Simulation summary

Within DFT-r2SCAN, Si3C2Ge (Imm2) is found to have a N(E) within ~0.4 eV of EF of 0.120 states/eV per atom. Cu2WTi (P4mm, tetragonal) was studied in r²SCAN+rVV10, where its N(E) within ~0.4 eV of EF equals 0.882 states/eV per atom. Within DFT-PBEsol, boron at the nitrogen position in B1 InN (substituted fraction x = 1/16) (remark: doubtful: the average over energy may be far from the value at the Fermi level itself, and can even change the other way) is found to have a N(E) within ~0.4 eV of EF of 0.238 states/eV per atom. Within DFT-PBE, NiB (Cmcm, orthorhombic) is found to have a N(E) within ~0.4 eV of EF of 0.333 states/eV per atom. Hafnium at the niobium position in A15 AlNb3 (substituted fraction x = 1/24) was studied in DFT-PBEsol, where its N(E) within ~0.4 eV of EF equals 1.235 states/eV per atom. Within DFT-PBE, nickel at the cobalt position in skutterudite CoP3 (substituted fraction x = 1/8) (remark: doubtful) is found to have a N(E) within ~0.4 eV of EF of 0.167 states/eV per atom. Bismuth at the tellurium position (next to 3 Zr) in SnZrTe4 (P-3m1, trigonal) (25% Bi substitution) was studied in r²SCAN+rVV10, where its N(E) within ~0.4 eV of EF equals 0.529 states/eV per atom. ordered Hf0.5Zr0.5C (P4/mmm, tetragonal) was studied in RPBE, where its N(E) within ~0.4 eV of EF equals 0.153 states/eV per atom. Within DFT-PBE, RhCoFe2 (Fm-3m, cubic) is found to have a N(E) within ~0.4 eV of EF of 0.845 states/eV per atom, a spin polarisation in the vicinity of the Fermi level of -59.16 % and a highest spin magnetic moment among all atomic sites of 2.913 Bohr magnetons. Within LAK, molybdenum at the tungsten position in hexagonal WC (25% Mo substitution) is found to have a N(E) within ~0.4 eV of EF of 0.145 states/eV per atom. Within DFT-PBE, CuPdSi2Ge2 (R3m, rhombohedral) is found to have a N(E) within ~0.4 eV of EF of 0.350 states/eV per atom. Mo3TaN4 (P-6m2, hexagonal) was studied in revPBE, where its N(E) within ~0.4 eV of EF equals 0.353 states/eV per atom. W9Ge6Si11Sb (Cm, monoclinic) was studied in rev-vdW-DF2, where its N(E) within ~0.4 eV of EF equals 0.218 states/eV per atom. Within BLYP, a neutral nickel vacancy in Al4NiPt3 (R3, rhombohedral) (32-atom supercell) (remark: doubtful) is found to have a N(E) within ~0.4 eV of EF of 0.214 states/eV per atom. Within AM05, carbon at the nitrogen position (next to 3 Mo and 3 W) in ordered W0.25Mo0.75N (P-6m2, hexagonal) (substituted fraction x = 1/16) is found to have a N(E) within ~0.4 eV of EF of 0.373 states/eV per atom. Within DFT-PBEsol, a neutral gold-on-copper antisite (12-fold site) in CuAuSb (Pmm2, orthorhombic) (24-atom supercell) is found to have a N(E) within ~0.4 eV of EF of 0.343 states/eV per atom. Within MS2, ordered HfSe0.75Te1.25 (P3m1, trigonal) is found to have a N(E) within ~0.4 eV of EF of 0.231 states/eV per atom. Within vdW-DF, MoTiS4 (P-1, triclinic) is found to have a N(E) within ~0.4 eV of EF of 0.622 states/eV per atom. A neutral hafnium vacancy in MoSi2-type Pd2Hf (+2.4% biaxial strain in the (001) plane, 27-atom supercell) was studied in DFT-r2SCAN, where its N(E) within ~0.4 eV of EF equals 0.583 states/eV per atom. Within RPBE, selenium at the nitrogen position in Ga4P3N (P-43m, cubic) (substituted fraction x = 1/4) is found to have a N(E) within ~0.4 eV of EF of 0.082 states/eV per atom. A neutral tellurium vacancy in AgSbTe2 (R-3m, rhombohedral) (28-atom supercell) was studied in DFT-PBE, where its N(E) within ~0.4 eV of EF equals 0.280 states/eV per atom. Within DFT-r2SCAN, aluminum at the germanium position (10-fold site) in MoGeSi (Pmn2_1, orthorhombic) (12.5% Al substitution) is found to have a N(E) within ~0.4 eV of EF of 0.167 states/eV per atom. Within r²SCAN+SOC, a neutral molybdenum-on-tungsten antisite (site 1 of 2) in MoW2TaN4 (P3m1, trigonal) (32-atom supercell) is found to have a N(E) within ~0.4 eV of EF of 0.337 states/eV per atom. A neutral boron interstitial in pyrite-type SiP2 (Pa-3, cubic) (24-atom supercell) was studied in DFT-PBE, where its N(E) within ~0.4 eV of EF equals 0.107 states/eV per atom.